Calculated properties

crystal & case & functional & remark & result \\
\hline
a-Zr2Al2O7 & one N2 molecule, at the bottleneck in one periodic cell, closest contact 2.17 Å between N of the gas and O of the glass, opening centred 1.51 Å from the nearest atom of the undisturbed structure & r2SCAN+rVV10 & a learned potential made the glass; bonds of the glass change; for the intact gas, which may also react with the glass; the gas is partly an ion, which semilocal DFT favours; a lower path may be missing & jump length across the barrier 0.7 Å; largest shift in position of a glass atom from before to after the hop 1.7 Å; saddle-point energy of that single hop relative to its higher-energy endpoint (lower-precision settings) 0.70 eV; saddle-point energy of that single hop relative to its lower-energy endpoint (lower-precision settings) 0.94 eV \\
a-In–Ga–Zn–O with cation ratio In:Ga:Zn = 4:1:1 & Ga atom (bonded to 4 O; 3.86 Å from the defect) at an O vacancy (charge +2; the missing O was bonded to 2 In, 1 Ga and 1 Zn; nearest metals Zn at 2.2 Å, Ga at 2.3 Å, In at 2.5 Å, In at 2.5 Å and Ga at 3.2 Å) & r2SCAN & not checked against measurements; a learned potential made the glass; includes a lasting rearrangement of the glass; without the cell's charged background, about 0.2 eV higher per unit of positive charge; with the core hole its sign may differ & initial-state ΔBE(Ga 1s) vs. the Ga mean in the defect-free film -0.04 eV; initial-state ΔBE(Ga 1s) vs. the same atom without the defect 0.09 eV \\
elementary step Ir(CH2CHCH2)3* → Ir(CH2CHCH2)2* + CH2CHCH2* over Ir(111) in the presence of 3.7 preadsorbed CH3C species per nm² & supercell area of 1.61 nm² & rev-vdW-DF2 & this method puts whole depositions too far uphill & reaction energy for separately adsorbed reactants and products -2.66 eV \\
bare β-Ga2O3(010) & ordered monolayer of the phosphonic acid C12H27O3P (R-PO(OH)2 → RPO3H* + H*, R = dodecyl, H* on a surface anion), 4.37 molecules per nm², 3 per cell & BEEF-vdW on rev-vdW-DF2 geometries & this kind of calculation missed its lab check; such changes were mostly too negative; protons moved, so the layer isn't quite the equation's product & surface-dipole contribution to the work function change on coating (vacuum-level step, no band bending) -0.82 eV \\